Calculated properties

Ta5NbIn2 [I4/mmm] / LDA (remark: doubtful: it includes the strain energy of another functional's geometry) / energy of mixing from Ta3In and Nb3In in the P4/mmm structure 7.028 meV/atom